Simulation summary

Compound	Case	Theory	Remark	Work function φ [eV]
Ga2 Mn2 Se5	two-dimensional crystal, parallel-stacked bilayer, Se on top of Se	rVV10	-	4.24
HfBiTe	sheet, two layers, parallel, Te over Hf	LDA	-	4.89
As1 Co2 Te2	two-dimensional crystal, two monolayers stacked with a 180° twist, tellurium above cobalt	OFR2	-	4.60
CoSe (cobalt(II) selenide)	two-dimensional crystal, 180°-twisted bilayer, Se-on-Se stacking	HSE06	-	4.59
Ni3GeTe2	sheet, two layers, parallel, Te over Te	rVV10	-	4.43
TaSe$_{2}$ (tantalum diselenide)	two-dimensional crystal, parallel-stacked bilayer with Se directly above non-interfacial Se	vdW-DF3-opt2	-	5.00
NiTe (nickel(II) telluride)	two-dimensional crystal	vdW-DF2	doubtful	5.00
P1 Se2 Ti2	two-dimensional crystal, bilayer, 0° twist, Se atop Ti	HSE06+D3(BJ)	-	5.35